bare a-Al₂O₃, Cl atom (in Cl3Ti; bonded to Ti; Cl-Ti 2.17 Å) of reacted TiCl4 (split into Cl3Ti (on Al and O) and Cl (on Al)), adsorption density 0.90 nm⁻² by r2SCAN+rVV10 (remark: one small patch, and a learned potential made the glass; other products may be lower) -> vertical position with respect to the top non-H surface atom prior to adsorption 2.7 angstrom